DFT results

Calculations on CoF3 (cobalt trifluoride) [Pnma] with UppASD on a fit to orders in HSE06 yield an AFM transition temperature T_N (as used in spin dynamics) of 529 K, a maximum magnon frequency ν_max (T = 300 K) of 13.1 THz and a magnon linewidth at the top of the spin-wave spectrum (300 K) of 1.6 THz.

With UppASD on a fit to orders in HSE06, we obtain for SrOs2O6 [R32] an AFM transition temperature T_N (as used in spin dynamics) of 1992 K and a maximum magnon frequency ν_max (T = 300 K) of 93.4 THz.

With UppASD on a fit to orders in HSE06, we obtain for FeCaNaO2F2 [P4/nmm] an AFM transition temperature T_N (as used in spin dynamics) of 497 K, a maximum magnon frequency ν_max (T = 300 K) of 19.4 THz and a magnon linewidth at the top of the spin-wave spectrum (300 K) of 1.9 THz.

Calculations on FeAgF5 [C2/c] with UppASD on a fit to orders in HSE06 yield an AFM transition temperature T_N (as used in spin dynamics) of 601 K, a maximum magnon frequency ν_max (T = 300 K) of 42.9 THz and a magnon linewidth at the top of the spin-wave spectrum (300 K) of 3.3 THz.